First-principles data

CH3C(C)C adsorbed on Ru(0001)
functional: rev-vdW-DF2
nearest surface Ru distance from adsorbate C: 2.00 Å
max. C-C bond length (adsorbate): 1.50 Å
r(C–H) within the adsorbate: 1.10 Å